| formula | space group | case | method | remark | electron effective mass m* [mₑ] | measured |
|---|---|---|---|---|---|---|
| In2ClI | Amm2 | - | WC | - | 0.26 | - |
| Cs2Sn2Cl3Br3 | Pmm2 | +1.2% biaxial strain in the (001) plane | MS2 | - | 0.24 | - |
| Mg3GeO4 | Cm | - | rev-vdW-DF2 | - | 0.46 | - |
| wurtzite gallium(III) nitride | P6_3mc | +3% biaxial strain in the (0001) plane | PBEsol | - | 0.15 | unstrained GaN (P63mc): electron mass = 0.2 m_e |
| α-NaAlO2 | R-3m | - | r2SCAN | - | 0.41 | - |
| manganese(II) sulfide | Cmc2_1 | - | PBEsol | doubtful | 1.39 | - |
| GeSiO4 | F-43m | - | PBE | - | 0.48 | - |
| Si2GeO6 | C2 | +2.4% biaxial strain in the (001) plane | rev-vdW-DF2 | - | 0.53 | - |
| AlAsNP | P3m1 | - | r2SCAN+rVV10 | - | 0.46 | - |
| CdHgZn2S4 | Cm | -1% biaxial strain in the (100) plane | PBEsol | - | 0.11 | - |
| hafnium zirconium titanium oxide Hf2ZrTi2O10 | R3m | - | r2SCAN | - | 1.72 | - |
| AlB3N2As2 | Pmm2 | - | rev-vdW-DF2 | - | 0.47 | - |
| Ca2Br3Cl | Pm | +2.4% uniaxial strain along [001] | PBEsol | - | 0.72 | - |
| InAlS3 | R-3 | - | PBEsol | - | 0.14 | - |
| cesium rubidium cadmium fluoride CsRbCd2F6 | Fm-3m | +2% uniaxial strain along [111], other dimensions held | PW91 | - | 0.41 | - |
| mercuric sulfide | P3_221 | - | GLLB-SC | - | 0.63 | HgS (sphalerite, F-43m): electron mass = 0.045 m_e |